Computed values

Compound, Space group, Functional, Remark, Total energy with respect to the Pa-3 structure [meV/atom]
ZnO2, I41/amd, TPSS, doubtful: it includes the strain energy of another functional's geometry, 557.0